compound	space group	case	method	remark	result
CCl3F3Ge	C2/m	under uniaxial strain of +3% in the [100] direction, other dimensions fixed	rVV10	-	E_strain 1.033 meV/atom; uniaxial stress (+ tensile, − compressive) 0.480 GPa
Ti4CN3	Cmmm	ε_[010] = -0.8%, uniaxial	PET-OMAD-S (machine-learned potential)	-	V/N 9 Å^3/atom
HfTiNi	Pnma	-	r²SCAN	-	ρ 9.596 g/cm³; mean nearest-neighbor separation 2.451 angstrom; unit-cell parameter a 6.377 angstrom; b 4.209 angstrom; cell length c 7.351 angstrom; average first-shell bond length around the Hf site 2.571 angstrom
carbon diselenide (CSe2)	Pnma	4 GPa	HSE06+D3	-	first-shell C bond distance (max.) 1.684 angstrom; ΔV/V -31.07 %
Ca4AgO5	I4/m	-	PBEsol+D3	doubtful: it includes the strain energy of another functional's geometry	E_f -2.5 eV per atom
CuH4WNTe4	I-4	-	LDA	doubtful: it includes the strain energy of another functional's geometry	E_f -0.2 eV per atom
CuP2MoSe6	C2	-	MVS	-	CBM effective mass 1.19 m_e
Pd3Au2Ga2	C2/m	-	HSE06	-	computed VBM–CBM gap 0.0 eV